Compound & Symmetry & System & Method & Magnetization M [μB/atom] \\
\hline
MnIr2Al4 & R-3m & - & LDA & 0.42 \\
Fe4Ir2GaSn & P-4m2 & lattice parameters set to Fe4Ir2GaGe values & MVS & 1.46 \\
Gd2HfN2S2 & I4/mmm & - & PBEsol & 2.00 \\
Ti9Mn3CN2 & P-3m1 & - & HISS & 0.51 \\
TiMn2S6 & C2/m & at 4 gigapascals & HSE06 & 0.66 \\
NdIrSb & I41md & at 3 GPa & MS-B86bl & 1.03 \\
Mn2Li5Ga & Pbam & on the lattice of Mn2Ag5Ga & HSE06 & 0.00 \\
AgTlVF6 & F-43m & - & r2SCAN & 0.11 \\